{"compound": "amorphous SiO₂/largely crystalline HfO₂ with a mixed oxide layer of 50% B and 50% Lu", "method": "r2SCAN with HSE06's opening", "remark": "a learned potential made the glass", "calculated slab band-gap energy [eV]": 4.881}
{"compound": "1L GaSe contacted by ZrN(100)", "method": "r2SCAN+rVV10 with HSE06 band edges", "remark": "the sheet didn't stay whole; this method failed a lab check: a barrier's change between two contacts, against spectra", "n-type barrier height [eV]": 0.48, "p-type barrier height [eV]": 2.508}
{"compound": "H as an interstitial at the interface of MoSi2(110) on Si(001)", "system": "1.12×10¹⁴ per cm²", "method": "r2SCAN meta-GGA", "remark": "an idealized interface; this method failed its lab check", "E(interstitial in Si interior) − E(main interface site) [eV]": 1.66, "ΔE vs. main interface site (Si site, MoSi₂ atomic layer 1) [eV]": -0.02, "interfacial interstitial energy relative to the main interface site [eV]": 0.00, "relative total energy with the impurity replacing an interfacial Si atom, main interface site as zero [eV]": -0.01, "interstitial site energy in the bulk-like region of MoSi₂, referenced to the main interfacial site [eV]": 1.26}
{"compound": "TiSi₂(010) [Cmcm]/tetragonal MnGa(001) stack", "method": "r2SCAN+rVV10", "work of separation per unit area [J/m^2]": 3.75, "shortest nearest-neighbour distance across the interface [Å]": 2.36}
{"compound": "cubic NbRh₃(110)/trigonal Ge₂Sb₂Te₅(0001) stack", "method": "r2SCAN+rVV10", "remark": "this method failed a lab check: work of separation", "work of separation per unit area [J/m^2]": 2.95}
{"compound": "cubic PrMg₂(111)/InSe(0001) [P6₃/mmc] contact", "method": "r2SCAN+rVV10 with HSE06 band edges", "remark": "this method failed a lab check: a barrier's change between two metals on one substrate; 4f levels left out", "n-type barrier height [eV]": 0.49, "p-type barrier height [eV]": 0.63}
{"compound": "Ca0.5Pb0.5SnO3/SrZrO3 on PrScO3(001)", "method": "a dielectric-dependent hybrid+SOC", "Ev(Ca₀.₅Pb₀.₅SnO₃) - Ev(SrZrO₃) [eV]": 1.176, "calculated Eg(Ca₀.₅Pb₀.₅SnO₃) [eV]": 3.302, "calculated Eg(SrZrO₃) [eV]": 5.876}
{"compound": "Ge(110) with a Ti₄P₃ overlayer", "method": "r2SCAN with HSE06 band edges", "remark": "this method failed its lab check", "n-type barrier height [eV]": 0.53, "p-type barrier height [eV]": 0.13}
{"compound": "R-3c Al2O3(0001) on Fm-3m Ni(111)", "method": "r2SCAN+rVV10", "remark": "an idealized interface; this method failed its lab check", "inverse interface capacitance 1/Ci (ions frozen) [m²/F]": -2.5, "clamped-ion equivalent oxide thickness change ΔEOT [Å]": -0.8}
{"compound": "F-terminated diamond(001) with a NiSi overlayer", "method": "r2SCAN with HSE06 band edges", "remark": "this method failed its lab check", "n-type barrier height [eV]": 1.54, "p-type barrier height [eV]": 3.76}
{"compound": "cubic Cu₃NbSe₄(110)/tetragonal CdSiAs₂(110) stack", "method": "r2SCAN+rVV10", "work of separation per unit area [J/m^2]": 0.73, "shortest nearest-neighbour distance across the interface [Å]": 2.28, "dipole-induced potential shift at the interface [eV]": -0.24}
{"compound": "NiSi₀.₅Ge₀.₅(010) contact on Si₀.₅Ge₀.₅(001) with Bi at the Ge or Si site of the interface", "system": "1.62×10¹⁴ per cm²", "method": "r2SCAN meta-GGA", "remark": "the reference site may not be converged; an idealized interface; this method failed its lab check", "segregation energy E_seg from the Si₀.₅Ge₀.₅ interior [eV]": -0.96, "segregation energy E_seg from the NiSi₀.₅Ge₀.₅ interior [eV]": -1.02, "solute energy within NiSi₀.₅Ge₀.₅ referenced to that within Si₀.₅Ge₀.₅ [eV]": 0.06}
{"compound": "P63/mmc Ru(10-11) on F-43m BN(110)", "method": "r2SCAN+rVV10", "remark": "this method failed a lab check: work of separation", "work of separation per unit area [J/m^2]": 2.55}
{"compound": "In0.5Ga0.5As0.75Sb0.25/In0.75Ga0.25As on InP(001)", "method": "HSE06+SOC", "Ec(In₀.₇₅Ga₀.₂₅As) - Ec(In₀.₅Ga₀.₅As₀.₇₅Sb₀.₂₅) [eV]": -0.228, "Ev(In₀.₅Ga₀.₅As₀.₇₅Sb₀.₂₅) - Ev(In₀.₇₅Ga₀.₂₅As) [eV]": 0.243, "calculated Eg(In₀.₅Ga₀.₅As₀.₇₅Sb₀.₂₅) [eV]": 0.433, "calculated Eg(In₀.₇₅Ga₀.₂₅As) [eV]": 0.448}
{"compound": "Si(001) with a Mo₂N overlayer", "method": "r2SCAN meta-GGA", "interface energy per unit area [J/m^2]": 1.20}
{"compound": "tetragonal BaSrTi₂O₆(110) [perovskite (100)]/tetragonal Sr₃Ti₂O₇(001) stack", "method": "r2SCAN+rVV10", "work of separation per unit area [J/m^2]": 2.94, "shortest nearest-neighbour distance across the interface [Å]": 1.94, "dipole-induced potential shift at the interface [eV]": 2.90}
{"compound": "amorphous ZrO₂ with a Cd₃W overlayer", "method": "r2SCAN meta-GGA", "remark": "a learned potential made the glass", "vacuum work function of the separated metal slab [eV]": 3.837, "unrelaxed Wad [J/m^2]": 0.609}
{"compound": "Pt in place of Ti at the interface of C54-TiSi2(111) on Si(001)", "system": "1.12×10¹⁴ per cm²", "method": "HSE06 hybrid DFT", "remark": "another sort of site lies lower; an idealized interface; the same calculation in r2SCAN failed its lab check", "E_seg (bulk C54-TiSi₂ → interface) [eV]": -1.64, "electron Schottky barrier height shift, doped minus undoped [eV]": 0.17}
{"compound": "In₀.₆₂₅Al₀.₃₇₅As₀.₆₂₅Sb₀.₃₇₅/GaAs₁₋ₓSbₓ (x = 0.875) heterojunction, pseudomorphic on InP(001)", "method": "HSE06+SOC", "Ec(GaAs₀.₁₂₅Sb₀.₈₇₅) - Ec(In₀.₆₂₅Al₀.₃₇₅As₀.₆₂₅Sb₀.₃₇₅) [eV]": 0.316, "Ev(In₀.₆₂₅Al₀.₃₇₅As₀.₆₂₅Sb₀.₃₇₅) - Ev(GaAs₀.₁₂₅Sb₀.₈₇₅) [eV]": -0.437, "calculated Eg(In₀.₆₂₅Al₀.₃₇₅As₀.₆₂₅Sb₀.₃₇₅) [eV]": 0.781, "calculated Eg(GaAs₀.₁₂₅Sb₀.₈₇₅) [eV]": 0.659}
{"compound": "amorphous HfSiO₄ with an IrRu overlayer", "method": "r2SCAN meta-GGA", "remark": "a learned potential made the glass", "vacuum work function of the separated metal slab [eV]": 4.702, "unrelaxed Wad [J/m^2]": 1.069}
{"compound": "Al in place of Si at the interface of MoSi2(001) on Si(110)", "system": "0.8×10¹⁴ per cm²", "method": "r2SCAN meta-GGA", "remark": "an idealized interface; this method failed its lab check", "electron Schottky barrier height shift, doped minus undoped [eV]": -0.05}
{"compound": "rhombohedral PtCoO₂(0001)/monoclinic Ba₂TiO₄(001) stack", "method": "r2SCAN+rVV10", "remark": "this method failed a lab check: work of separation", "work of separation per unit area [J/m^2]": 1.45}
{"compound": "MgS₁₋ₓTeₓ (x = 0.5)/AlₓGa₁₋ₓSb (x = 0.4375) heterojunction, pseudomorphic on InAs(110)", "method": "HSE06+SOC", "remark": "this method failed a lab check: barrier for electrons", "Ec(Al₀.₄₃₇₅Ga₀.₅₆₂₅Sb) - Ec(MgS₀.₅Te₀.₅) [eV]": -0.040}
{"compound": "amorphous ZrO₂ with a FePd overlayer", "method": "r2SCAN meta-GGA", "remark": "a learned potential made the glass; this method failed a lab check: effective work function on HfO₂", "effective work function (EWF) [eV]": 4.593}
{"compound": "monoclinic Ni₃Sn₄(201̄)/monoclinic LuTaO₄(010) stack", "method": "r2SCAN+rVV10", "shortest nearest-neighbour distance across the interface [Å]": 1.95, "dipole-induced potential shift at the interface [eV]": 0.47}
{"compound": "P-6m2 WN(10-10) on Fm-3m MgO(100)", "method": "r2SCAN+rVV10", "shortest nearest-neighbour distance across the interface [Å]": 2.08, "dipole-induced potential shift at the interface [eV]": 2.25}
{"compound": "tetragonal AlGaAs₂(100) [zincblende (110)]/cubic GaAs(110) interface", "method": "r2SCAN+rVV10", "remark": "not checked against measurements", "Ev(AlGaAs₂) - Ev(GaAs) [eV]": -0.24, "Ec(AlGaAs₂) - Ec(GaAs) [eV]": 0.21, "expt.": "the interface of GaAs with Al0.5Ga0.5As: valence band offset = 0.21 eV (in size, optical)"}
{"compound": "cubic Pb(110)/hexagonal SrTa₄O₁₁(101̄2) contact", "method": "r2SCAN+rVV10 with HSE06 band edges", "remark": "this method failed a lab check: a barrier's change between two metals on one substrate", "n-type barrier height [eV]": 1.20, "p-type barrier height [eV]": 3.72}
{"compound": "amorphous HfSiO₄ with a largely disordered Mo₃La overlayer, with 2 O/nm² at the interface", "method": "r2SCAN meta-GGA", "remark": "a learned potential made the glass; this method failed its lab check", "effective work function (EWF) [eV]": 4.012}
{"compound": "Al₀.₂₅Ga₀.₇₅As/GaAs(001) heterojunction", "method": "HSE06 hybrid DFT", "Ev(Al₀.₂₅Ga₀.₇₅As) - Ev(GaAs) [eV]": -0.13, "Ec(Al₀.₂₅Ga₀.₇₅As) - Ec(GaAs) [eV]": 0.19}
{"compound": "cubic YIr₂(100)/cubic ZrN(100) stack", "method": "r2SCAN+rVV10", "work of separation per unit area [J/m^2]": 2.74, "shortest nearest-neighbour distance across the interface [Å]": 2.11, "contact potential across the interface [eV]": 2.73}
{"compound": "3C-SiC(001) with a ScGe overlayer", "method": "r2SCAN with HSE06 band edges", "remark": "this method failed its lab check", "n-type barrier height [eV]": 0.39, "p-type barrier height [eV]": 1.83}